Simulation summary

formula; space group; case; theory; remark; result
alpha-quartz SiO2; P3221; interstitial Pd; DD-RSH-CAM; "a lower state may be missing; a charge may not be stable; the carriers may be the host's own; this method missed its lab check"; maximum stable charge state 3 e
HfZrO4; P-1, #2; lithium-for-zirconium substitution, alloy with ordered site occupancies; DD-RSH-CAM; -; "maximum stable charge state 1 e; lowest stable charge state -3 e"
normal spinel MgAl2O4; -; bismuth-for-aluminum substitution; HSE06 hybrid DFT; a further charge may be stable; "maximum stable charge state 2 e; lowest stable charge state -3 e"
alpha-GeSe; -; gold-for-germanium substitution; DD-RSH-CAM; "a further charge may be stable; this method missed its lab check"; maximum stable charge state 0.00 e
tetragonal MgZnSe2; P-4m2, #115; interstitial nickel atom, alloy with ordered site occupancies; HSE06 hybrid DFT; "a lower state may be missing; a further charge may be stable; this method missed its lab check"; "maximum stable charge state 2 e; lowest stable charge state 0.00 e"
stibnite Sb2S3; -; interstitial platinum atom; HSE06 hybrid DFT; "a further charge may be stable; a lower state may be missing; this method missed its lab check"; "maximum stable charge state 4 e; lowest stable charge state -2 e"
tetragonal InAlP2; P-4m2, #115; molybdenum-for-indium substitution; r2SCAN with HSE06 band edges; -; "maximum stable charge state 1 e; lowest stable charge state -1 e"